Calculated properties

| compound | case | functional | remark | backward reaction barrier [eV] |
|---|---|---|---|---|
| clean (111)B surface of GaAs with 2×2 reconstruction | reaction H2S(g) → SH* + H* (dissociative adsorption) at two atoms of one trimer (bare As and bare As), 1.66 nm² surface cell | rev-vdW-DF2//r2SCAN+rVV10 | r2SCAN+rVV10 missed its lab check on barriers; other bonds change too | 0.16 |